DFT results

## ZrTa2 [I4/mmm, No. 139], [001] axis strained uniaxially by -1.5%
DFT (LDA) results
computed bandgap: 0.0 eV

## GaBAsSb [Pmm2], +3% uniaxial strain along [100], other dimensions held
r²SCAN+D4 results
remark: doubtful
density of states within about 0.2 eV of the Fermi energy: 0.036 states/eV per atom

## YAlGa2N4 [I-4, No. 82], [001] axis strained uniaxially by +0.8%
DFT-r2SCAN results
electron effective mass: 0.26 m_0

## InGaAlN3 [P3m1, No. 156]
SevenNet-0 (machine-learned potential) results
E_f: -0.5 eV atom⁻¹